First-principles data

- B4 MgSe, Ge_Se, 1 out of 24: DSH calculated gap between the highest occupied and lowest unoccupied levels 1.734 eV, total magnetic moment per cell 2 μ_B, highest spin moment of any atom 0.603 μ_B
- Mg2SnSiP4 [I-4], (100) surface, 5.8 Å film: r2SCAN+rVV10 surface energy per unit area 0.96 J/m2